Computed values

- (110) β-cristobalite SiO2 surface [#122], film thickness 7.1 Å: DFT (r2SCAN) ionization potential (IP) 8.3 eV; vs experiment: SiO2 (amorphous): ionisation energy = 9.4 eV
- (11-20) InGaPSb surface [#160], film thickness 4.3 Å: DFT (PBE) ionization potential (IP) 5.2 eV
- (010) CaF2 surface [#62], film thickness 3.6 Å: HSE06@PBE ionization potential (IP) 11.0 eV; vs experiment: CaF2 (Fm-3m): ionisation energy = 11.96 eV (printed as work function, counted from valence band top)
- TiS3, sheet: r2SCAN+D3(BJ)-ATM ionization potential (IP) 5.6 eV